Q: What does harmonic transition-state theory on r²SCAN+rVV10//rev-vdW-DF2 give for the surface reaction CH$_2$CHC_ads → CHCHC_ads + H_ads on single-crystal Ir(111) (remark: the same calculation in rev-vdW-DF2 missed its lab check on barriers)?
A: The log10 of the forward rate constant in s⁻¹ (200 °C) is 7.6, the log10 of the forward rate constant in s⁻¹ (300 °C) is 8.6, the log10 of the forward rate constant in s⁻¹ (400 °C) is 9.3 and the log10 of the backward rate constant in s⁻¹ (300 °C, per site at unit coverages) is 7.4.

Q: What does a mean-field microkinetic model on rev-vdW-DF2 (worse than guessing on published processes) give for Ni$_2$Si thermal ALD (Ni(PF$_3$)$_4$ → SiH$_2$I$_2$) on Ni-terminated delta-Ni$_2$Si(100) (b < a < c) (doses: 10 Pa for 2 s then 100 Pa for 10 s, with 5 s purges) (remark: this model missed its lab check; growth from the precursor alone may be false; some by-products' volatility is assumed; saturation is unsure, as dense layers rebuild the surface; by-products leave only because the model's crowding weakens their binding; unlimited, CVD-like growth from an endless supply of gas, off the film's composition; not yet steady)?
A: The net Ni growth per cycle (100 °C) is 0.39 atoms/nm² and the net Si growth per cycle (100 °C) is 0.78 atoms/nm².

Task: estimate the LC-ωPBE-D3(BJ)/SMD//B3LYP-D4 result for the formation of CH$_3$COOH and Si(SiH$_3$)$_2$(OSiH$_3$)$_2$ from CH$_3$C(O)OOH and Si(SiH$_3$)$_3$(OSiH$_3$) in aqueous solution (undissociated solutes at 1 mol L⁻¹ in pure water, no explicit solvent molecules) (remark: checked against only a few measurements).
Answer: Gibbs energy of reaction at 25 °C -510.1 kJ/mol

Task: estimate the rev-vdW-DF2 result for *CH$_3$OH → *CH$_3$O + *H on theta-CuAl$_2$(001) (Al-terminated) (remark: this method missed its lab check).
Answer: activation barrier from the adsorbed reactant 0.31 eV and energy of the transition state relative to the gas-phase reactant -0.49 eV

Task: estimate the r2SCAN result for a Zn atom (bonded to 4 O at 1.89 to 2.02 Å) in amorphous InGaZnO4 of low density (5.24 g/cm³) (defect-free, quenched sample 3) (remark: such values missed their lab check; a learned potential made the glass).
Answer: quadrupole coupling C_Q of ⁶⁷Zn 22.1 MHz and field-gradient asymmetry η 0.73

Task: estimate the ωB97M-V//ωB97X-D3(BJ) result for the gas-phase dissociative ionization e⁻ + CH2=C=O → CO + CH2⁺ + 2 e⁻ (parent molecule: ketene).
Answer: thermochemical threshold energy at 0 K 13.68 eV

Task: estimate the r2SCAN result for oxygen vacancy with incorporated hydrogen near the interface between amorphous Al$_2$O$_3$ and the amorphous InGa$_3$Zn$_2$O$_8$ beneath it (1.2 Å deep in a-Al$_2$O$_3$, measured from interface 1) (remark: one site in one model; a nearby site is lower; a lower state of another sort isn't counted; includes a wider rearrangement of the stack; a lower structure may be missing; the passivant doesn't stay bonded at the defect; its depth differs with its charge; not checked against measurements).
Answer: binding energy (positive if bound) relative to a free H atom (Fermi level at the VBM of amorphous InGa3Zn2O8) 4.59 eV, binding energy (positive if bound) relative to a free H atom (Fermi level at mid-gap of amorphous InGa3Zn2O8) 3.73 eV and binding energy (positive if bound) relative to a free H atom (Fermi level at the CBM of amorphous InGa3Zn2O8) 2.88 eV

Task: estimate the r²SCAN with HSE06 band edges result for Co$_{i}$ in alpha-aluminum fluoride (best-case growth conditions for incorporation, μ_Co = 0 eV with the elemental standard state as zero) (remark: a lower state may be missing; an unsure finite-size correction; not checked against measurements).
Answer: formation energy with Fermi level at valence band top (charge +2) -7.51 eV and formation energy with Fermi level at valence band top (charge -3) 36.79 eV